First-principles data

an isolated slab with 2 metal-atom layers built from bulk P42/nmc HfO2 in the (110) orientation (indexed on a 3.6 × 3.6 × 5.2 Å cell, in-plane lattice relaxed, with areas as cut, bare, held to its symmetry) was studied in r²SCAN+rVV10 (remark: this method missed its lab check; the film left that phase as it relaxed, and what it became depends on the search), where its cation interlayer relaxation Δd_1,2 vs. bulk (counted from the surface inward, top and bottom averaged) equals 6.8 %.
an isolated slab with 6 metal-atom layers built from bulk P42/nmc Hf0.5Zr0.5O2 in the (001) orientation (indexed on a 3.6 × 3.6 × 5.2 Å cell, Hf and Zr in alternate planes, with 1 H2O taken up on each face per 26 Å² cell) was studied in r²SCAN+rVV10 (remark: not checked against measurements; the film left that phase as it relaxed, and what it became depends on the search; sensitive to the arrangement of H), where its percent change in the distance between cation planes 1 and 2 with respect to the bulk (counting from the side with the higher vacuum level) equals 1.2 %, its percent change in the distance between cation planes 2 and 3 with respect to the bulk (counting from the side with the higher vacuum level) equals 1.6 %, its percent change in the distance between cation planes 3 and 4 with respect to the bulk (counting from the side with the higher vacuum level) equals 1.4 %, its percent change in the distance between cation planes 4 and 5 with respect to the bulk (counting from the side with the higher vacuum level) equals 1.5 % and its percent change in the distance between cation planes 5 and 6 with respect to the bulk (counting from the side with the higher vacuum level) equals 1.2 %.
a free-standing ZrO2 slab (parent phase: polar orthorhombic Pca21, orientation: (101), cation layers: 6) (polar axis c, 1×2 cell, with 1 × (O²⁻ added on the positive face and O²⁻ taken off on the negative face) per 74 Å² cell) was studied in r²SCAN+rVV10 (remark: not checked against measurements), where its deviation of the cation interplanar spacing d_1,2 from its bulk value (planes indexed from the surface with positive polarization charge) equals -20.0 %, its deviation of the cation interplanar spacing d_2,3 from its bulk value (planes indexed from the surface with positive polarization charge) equals 7.3 %, its deviation of the cation interplanar spacing d_3,4 from its bulk value (planes indexed from the surface with positive polarization charge) equals -2.2 %, its deviation of the cation interplanar spacing d_4,5 from its bulk value (planes indexed from the surface with positive polarization charge) equals 3.2 % and its deviation of the cation interplanar spacing d_5,6 from its bulk value (planes indexed from the surface with positive polarization charge) equals -8.1 %.